Boltzmann equation in PET-OMat, on a structure that the potential relaxed and DFT didn't gives SmThN2Br [No. 156] (temperature: 300) a relative coherence contribution to the lattice thermal conductivity at 300 K (BTE, machine-learned potential) of 1 %, a fraction of the scattering of heat-carrying phonons arising from four-phonon (4ph) processes at 300 K in a Boltzmann transport calculation with a machine learning interatomic potential (MLIP) of 16 % and a thermal-conductivity-weighted median phonon mean free path at 300 K from the BTE with a machine-learning interatomic potential of 32.4 nm.
Boltzmann equation in PET-MAD, on a structure that the potential relaxed and DFT didn't predicts that YPO4 [No. 141] (temperature: 300) has a relative coherence contribution to the lattice thermal conductivity at 300 K (BTE, machine-learned potential) of 2 %, a fraction of the scattering of heat-carrying phonons arising from four-phonon (4ph) processes at 300 K in a Boltzmann transport calculation with a machine learning interatomic potential (MLIP) of 6 % and a thermal-conductivity-weighted median phonon mean free path at 300 K from the BTE with a machine-learning interatomic potential of 41.1 nm.